First-principles data

Ta2Mo2CN(100) slab [I-4m2], 6.5 Å slab / DFT-r2SCAN / vacuum work function: 4.10 eV
GeBiSbTe4 [R3m], sheet, 1 layer thick / rev-vdW-DF2 (remark: doubtful) / electron affinity: 5.01 eV
ScGe2SbTe5 [P3m1] / rev-vdW-DF2 / unit-cell parameter a: 4.214 Å / lattice constant c: 17.06 Å
ordered Sc0.5Al0.5N(11-20) slab [R-3m], 9.2 Å slab / SCAN / electron affinity: 2.59 eV
Hg2SSe [P3m1] / DFT-PBE (remark: doubtful) / ΔEf: -0.21 eV atom⁻¹
BiOI [Pnma] / DFT-PBEsol / reciprocal of the direction-averaged inverse hole effective mass: 0.742 m_e / max. Γ phonon freq. (computed cell): 475.0 cm-1
YIn2GaN4 [Cm], neutral Ga vacancy, 32-atom cell / DFT-r2SCAN / mean outward relaxation of the nearest neighbours around the defect: 0.326 Å / largest displacement of a host atom: 0.393 Å
Mg2GeO4 [Fd-3m], neutral O vacancy, 28-atom cell, from the pure elements / MS2 (remark: doubtful: it includes the strain energy of another functional's geometry) / formation energy E_f: 4.58 eV
YAlN2 [R-3m], Hg replacing Y, 1 out of 7 / DFT-r2SCAN (remark: doubtful) / net spin magnetic moment per cell: 1 μ_B
CsO2 [I4/mmm], neutral O interstitial, under -2% of biaxial strain in the (001) plane, 24-atom cell / DFT-PBEsol / DOS within ~0.4 eV of EF: 1.165 states/eV per atom
Te [Pm-3m], (001) surface, 12.8 Å film / DFT (LDA) (remark: doubtful: it includes the strain energy of another functional's geometry) / specific surface energy: 0.29 J/m²
CuZnSn(110) slab [Fmmm], 6.8 Å slab / DFT-PBEsol / vacuum work function: 3.85 eV
TaNi2 [I4/mmm], (110) surface, 9.0 Å film / DFT-PBEsol / vacuum work function: 4.40 eV
Bi2Sb2SeS5, sheet / DFT (LDA) / ionization potential: 6.32 eV
ZrVS4, sheet / r2SCAN+rVV10 / calculated energy gap: 0.00 eV
TiSiC2(11-20) slab [P6_3mc], 8.0 Å slab / DFT-PBE / nearest-neighbor distance averaged over all atoms: 1.892 Å / slab thickness between the outermost nuclei: 6.599 Å / shortest interatomic distance: 1.792 Å
Li2S [Immm], under +3.6% of biaxial strain in the (110) plane / DFT-r2SCAN / calculated max. energy gap near EF: 3.771 eV / calculated E_gap (HOMO-LUMO): 3.771 eV
Ga2Al2Se3S [P3m1] / DFT-HSE06 / calculated max. energy gap near EF: 1.749 eV / calculated E_gap (HOMO-LUMO): 1.749 eV
LiCaSb [P4/nmm], Bi replacing Sb, +1% biaxial strain in the (001) plane (indexed on the ordered cell), 1 in 8 / DFT-PBEsol / ΔE_sub: 0.35 eV
RuCuAl12 [Amm2], Cd substituting for Al (next to 9 Al and 2 Ru), 1 in 48 / DFT-PBEsol / DOS within ~0.4 eV of EF: 0.398 states/eV per atom
Sr2HfZrO6 [C2/m] / DFT-PBE / ΔEf: -3.31 eV atom⁻¹
InScZnO4 [R3m] / DFT-PBEsol / unit-cell parameter a: 3.395 Å / lattice constant c: 26.38 Å / ρ: 5.471 g/cm^3 / nearest-neighbor distance averaged over all atoms: 2.025 Å / shortest interatomic distance: 1.960 Å
Li2TaNbO6(010) slab [Amm2], 13.1 Å slab / DFT-PBE (remark: doubtful: it includes the strain energy of another functional's geometry) / specific surface energy: 0.20 J/m²
Cu2GaBSe4 [I-4], neutral O interstitial, 32-atom cell, from the pure elements / DFT-PBEsol / formation energy E_f: -1.24 eV